Calculated properties

* HfO2 (Pca21), interstitial H next to interstitial H: r²SCAN metastable (2+/+) charge transition level above the VBM 4.42 eV, metastable (+/0) charge transition level above the VBM 1.55 eV, metastable (0/-) charge transition level above the VBM 4.59 eV, metastable (-/2-) charge transition level above the VBM 1.95 eV